{"formula": "PbHg3S4", "sg": "P-43m, cubic", "xc": "DFT (LDA)", "formation energy [eV atom⁻¹]": -0.3}
{"formula": "D019 V3Sn", "sg": "P63/mmc, hexagonal", "xc": "DFT (PBEsol)", "formation energy [eV atom⁻¹]": -0.1, "experimental value": "V3Sn (cubic, Pm-3n): formation enthalpy = -66.9 kJ/mol (298 K)"}
{"formula": "BaGaP2O8", "sg": "C2/m, monoclinic", "xc": "DFT (r2SCAN)", "formation energy [eV atom⁻¹]": -2.5}
{"formula": "ScCo2Al5", "sg": "I4/mmm, tetragonal", "xc": "DFT (PBEsol)", "formation energy [eV atom⁻¹]": -0.5}
{"formula": "MnFePb2", "sg": "P4/mmm, tetragonal", "xc": "DFT (PBEsol)", "formation energy [eV atom⁻¹]": 0.6}
{"formula": "Zn2PtSn", "sg": "Cmc21, orthorhombic", "xc": "DFT (PBEsol)", "formation energy [eV atom⁻¹]": -0.3}
{"formula": "Pb3In2O5Se", "sg": "P4/mmm", "xc": "DFT (LDA)", "remark": "doubtful: it includes the strain energy of another functional's geometry", "formation energy [eV atom⁻¹]": -1.3}
{"formula": "V5CuSi2", "sg": "P-4m2, tetragonal", "xc": "DFT (PBEsol)", "formation energy [eV atom⁻¹]": -0.4}